r²SCAN+rVV10 predicts that LiTl2InCl6 in I4/m has a mean atomic volume of 25 Å^3/atom. HSE06+D3 predicts that tetragonal AlCuSiSe4 in I-4 has a mean atomic volume of 22 Å^3/atom. hybrid DFT (HSE06) gives triclinic NbHgO3 in P-1 a theoretical VBM–CBM gap of 3.4 eV. r²SCAN+rVV10 predicts that tetragonal Ga5CuSe8 in P-42m has a mean atomic volume of 23 Å^3/atom. DFT (r2SCAN) gives the hexagonal copper monosulfide(10-10) surface in P63mc a γ_surf of 0.5 J m-2. DFT (r2SCAN) gives the hexagonal lanthanum monosulfide(11-20) surface in P63/mmc a work function φ of 2.1 eV. As measured, LaS (phase not stated) has a work function of 3.73 eV (1500 K, thermionic emission). VASP (PBEsol with hybrid band edges) predicts that GaSb containing 10^18.93 Cd atoms/cm³, grown at 700 °C and anion richness 0.5 (0 = anion-poor, 1 = anion-rich) has a log10 of the hole concentration in cm⁻³ of 18.98, an acceptor ionization energy of 0.0118 eV, a log10 concentration at the solubility limit (at./cm³) of 19.82 and a supersaturation of the dopant of -0.363 eV. HSE (33% exact exchange) defect energies in mass action predicts that GaAs doped to 10^19.49 cm⁻³ with beryllium, grown at 1000 °C in 10^−1 bar of hydrogen with the anion chemical potential a fraction 0.5 of the way from the anion-poor to the anion-rich limit, and subsequently annealed at 475 °C has a log10 of the hole concentration in cm⁻³ of 19.49, a log10(compensating charge concentration [cm^-3]) of 15.37, a log10 concentration at the solubility limit (at./cm³) of 20.30 and a supersaturation of the dopant of -0.418 eV. DFT (r2SCAN) gives hydrogen in an interstitial position in orthorhombic Ru2GdGeC in Cmcm an E_b of one added H atom of -0.20 eV, a ΔV_rel(H_i) of 2.4 Å3 and a net cell magnetic moment change ΔM for one added H atom of 14.26 Bohr magnetons. DFT (r2SCAN) predicts that the bcc thorium(321) surface has a γ_surf of 1.0 J m-2. DFT (r2SCAN) gives the (001) surface of LaZrSi in P4/nmm a work function φ of 2.4 eV. VASP (PBEsol, Makov-Payne) predicts that threefold vacancy beside Al in HfO2, 5 nm on 3.6 nm of SiO2 has an E_b of 1.27 eV, a memory window of 3.74 V, a log₁₀(t_ret/s) of 6.03 and a common logarithm of the time to erase in seconds of -3.38.